First-principles data

Q: What does HSE06 + one-dimensional multiphonon theory give for a N–Sc defect pair (N_i–Sc_Ga) in wurtzite GaN (net magnetization 1 μB (q = 0), 0 μB (q = -1)) (remark: other routes probably dominate; depends on where the coupling is taken; such values missed their lab check badly, and real capture can be far faster)?
A: The direct multiphonon-emission cross section for valence-band hole capture at room temperature, q = -1 is 1.5e-20 cm², the direct multiphonon-emission cross section for valence-band hole capture at 150 K, q = -1 is 9e-21 cm², the direct multiphonon-emission cross section for valence-band hole capture at 450 K, q = -1 is 4.8e-20 cm², the direct multiphonon hole capture coefficient at room temperature for the defect in charge state -1 is 1.5e-13 cm³/s and the activation energy of the hole capture cross section near 300 K for charge state -1 is 0.05 eV.

Task: estimate the DD-r²SCAN + one-dimensional multiphonon theory with HSE06 coupling result for a W interstitial in monoclinic HfO2 (space group #14) (net magnetization 1 μB (q = +1), 0 μB (q = 0)) (remark: the spin is unsure; other routes probably dominate; such values missed their lab check badly, and real capture can be far faster).
Answer: direct multiphonon electron capture cross-section at room temperature, charge state +1 5.7e-16 cm²

Task: estimate the DD-r²SCAN + one-dimensional multiphonon theory with HSE06 coupling result for interstitial C next to interstitial H in 4H-SiC (space group P63mc) (net spin 1 μB at charge 0 and 0 μB at charge -1, in a metastable form at charge -1) (remark: such values missed their lab check badly, and real capture can be far faster).
Answer: direct multiphonon electron capture cross-section at room temperature, charge state 0 3.8e-16 cm²

Task: estimate the HISS + one-dimensional multiphonon theory with HSE06 coupling result for an Al self-interstitial in 2H-AlN (net magnetization 1 μB (q = +2), 0 μB (q = +1)) (remark: one charge is never the lowest (negative U); other routes probably dominate; such values missed their lab check badly, and real capture can be far faster).
Answer: direct multiphonon electron capture cross-section at room temperature, charge state +2 2.3e-17 cm²

Q: What does HSE06 + one-dimensional multiphonon theory give for a Mn atom occupying an In lattice site in bixbyite In2O3 (space group #206) (at the In site with 6 O neighbors (average distance 2.18 Å), spin moment 3 μB in the +1 charge state and 4 μB in the 0 charge state, with the 0 charge state in a metastable structure) (remark: other routes probably dominate; depends on where the coupling is taken; such values missed their lab check badly, and real capture can be far faster)?
A: The direct multiphonon electron capture cross-section at room temperature, charge state +1 is 2.5e-16 cm², the direct multiphonon electron capture cross-section at 150 K, charge state +1 is 2.1e-16 cm², the direct multiphonon electron capture cross-section at 450 K, charge state +1 is 2.9e-16 cm², the direct multiphonon rate coefficient for electron capture at room temperature into the defect with initial charge q = +1 is 6.4e-09 cm³/s and the activation energy of the electron capture cross-section near 300 K, charge state +1 is 0.01 eV.

Task: estimate the HISS + one-dimensional multiphonon theory with HSE06 coupling result for an O–Pt defect pair (O_i–Pt_Si) in diamond cubic Si (space group #227) (net magnetization 1 μB (q = +1), 0 μB (q = 0)) (remark: from an extrapolated curve; such values missed their lab check badly, and real capture can be far faster).
Answer: direct multiphonon-emission cross section for valence-band hole capture at room temperature, q = 0 5.1e-14 cm²